Crystal  Space group  Theory  Remark  Shear modulus (Hill average) [GPa]  Young's modulus (Hill average) [GPa]  Poisson's ratio (Hill average)  Longitudinal speed of sound in a polycrystal [km/s]  Transverse speed of sound in a polycrystal [km/s]  Elastic Debye temperature [K]
YNiCu  Pmma  SevenNet-0 (machine-learned potential)  doubtful: it relaxed to a cell whose proportions differ from the given one's by over 8%  16.84  47.38  0.407  4.000  1.585  206.2
Co2PtSiO4  Fmm2  PET-OMat-S (machine-learned potential)  -  24.80  69.44  0.400  4.704  1.920  278.9
monoclinic La3YAu4Sn4  C2/m  PET-OMat-S (machine-learned potential)  -  32.15  83.40  0.297  3.445  1.852  207.5
Au7In2Ga2  C2/m  PET-OMAD-S (machine-learned potential)  -  13.96  39.92  0.430  2.877  1.010  127.5